DFT results

| Compound | Case | Method | Remark | Result |
|---|---|---|---|---|
| OH-terminated amorphous SiO₂ (4.1 OH nm⁻²) | reaction O-H* + HfCl4 → O-HfCl3* + HCl at a full inhibitor layer of butyltrihydroxysilane (bound by Si(nBu)(OH)3 + H* → SiC4H11O2* + H2O; 2.8 per nm²), surface cell area 1.45 nm² | optB88-vdW//r²SCAN+rVV10 | not checked against measurements; one patch of a glass that a learned potential made; the slab has a lower form | TS energy relative to separated reactants -0.40 eV; activation barrier relative to the adsorbed state 1.22 eV; ΔE_TS, inhibited minus uninhibited surface, each at its best site 0.30 eV; ΔE_r for forming the adsorbed products from the non-interacting reactants -0.54 eV; overall reaction energy, separated reactants to separated products -0.27 eV |
| monoclinic HfO₂ | interstitial Ti (Tiᵢ), μ_tot(q = +2) = 0 μB, μ_tot(q = +1) = 1 μB | DD-r²SCAN | the spin is unsure; a lower electronic state was found; such values missed their lab check | photoluminescence linewidth at 0 K for recombination of a conduction-band electron with the defect in charge state +2 0.50 eV |
| free-standing rs-MgO(210) (bulk space group Fm-3m, thickness of 16 cation layers) | 2 adsorbed HF per face in a 2×1 cell (39 Å²) | r²SCAN+rVV10 | not checked against measurements | layer-averaged cation Bader charge (cation layer 1 from the surface, mean of top and bottom) 1.68 e; layer-averaged cation Bader charge (cation layer 2 from the surface, mean of top and bottom) 1.69 e; layer-averaged cation Bader charge (cation layer 3 from the surface, mean of top and bottom) 1.67 e; layer-averaged cation Bader charge (cation layer 4 from the surface, mean of top and bottom) 1.67 e; layer-averaged cation Bader charge (cation layer 5 from the surface, mean of top and bottom) 1.67 e; layer-averaged cation Bader charge (cation layer 6 from the surface, mean of top and bottom) 1.67 e |
| decomposition of surface-bound CH₂ to surface-bound CH and hydrogen adatom on Mo(110) | - | harmonic transition-state theory on r²SCAN+rVV10//rev-vdW-DF2 | the same calculation in rev-vdW-DF2 missed its lab check on barriers | base-10 logarithm of the forward reaction rate constant in s⁻¹ at 200 °C 11.4; base-10 logarithm of the forward reaction rate constant in s⁻¹ at 300 °C 11.5; base-10 logarithm of the forward reaction rate constant in s⁻¹ at 400 °C 11.7; 300 °C reverse rate constant per site at unit coverages, log10(k/s⁻¹) 4.3 |